DFT results

crystal; case; functional; remark; ¹⁷O quadrupolar coupling constant C_Q [MHz]
a-InGaZnO4 obtained at a quenching rate of 3 K ps⁻¹; "O atom (bonded to 3 Ga; 3.00 Å from the defect) at an O vacancy holding one H (charge -1; as H on metal; the missing O was bonded to 3 In; nearest metals In at 1.6 Å, In at 2.1 Å, In at 2.2 Å, Ga at 2.9 Å and Ga at 3.5 Å)"; LAK on r²SCAN geometries; "such values missed their lab check; a learned potential made the glass; metals trap two of the electrons, and in HSE06 such forms are almost never as stable as charge +1"; 4.88